Calculated properties

When W2Cu in P-3m1 is calculated with DFT-LDA, the theoretical band gap is 0.0 eV. When ScBr2I in C2/m (P = 2 GPa) is calculated with HSE06+D3(BJ), the theoretical smallest valence-to-conduction band gap at the same k-point is 2.793 eV. We ran r2SCAN meta-GGA on BeMg3Te4 in Cm and found that its harmonic average of the effective mass of holes over crystal directions is 0.456 m0 and its highest Γ-point phonon frequency of the simulation cell is 425.7 1/cm. When CsNbCl6 (cesium niobium chloride) in R-3 is calculated with r²SCAN-L (remark: doubtful), the electron band mass is 2.21 m0. We ran GGA-PBEsol on ZnCa2PAs in Cmc2_1 and found that its electron band mass is 0.32 m0. We ran GGA-PBEsol on Mn2FeIn intermetallic in P4/mmm and found that its mass density is 8.586 g/cm³, its average nearest-neighbor distance is 2.629 angstrom, its cell length a is 3.961 angstrom, its cell length c is 3.459 angstrom and its average In-site bond length (12 nearest neighbors) is 2.686 angstrom. We ran PET-OMAD-S (machine-learned potential) on ZrCuAl5 intermetallic in P4/mmm and found that its bulk modulus B0 is 96 GPa. We ran GGA-PBEsol on HfSn3Zr4O2 (hafnium tin zirconium oxide) in Fmmm and found that its density of states within about 0.2 eV of the Fermi energy is 0.518 states/eV per atom, its Hill shear modulus is 52.49 GPa, its Hill Young's modulus EH is 136.6 GPa, its Poisson's ratio (Voigt–Reuss–Hill average) is 0.301, its isotropic aggregate VP is 4.762 km/s and its polycrystalline shear wave velocity is 2.541 km/s.